Calculated properties

HSE predicts that a neutral H interstitial in TlCdF2Cl in P4mm (30-atom cell) has a calculated widest gap near the Fermi level of 3.342 eV and a calculated gap between filled and empty levels of 0.000 eV.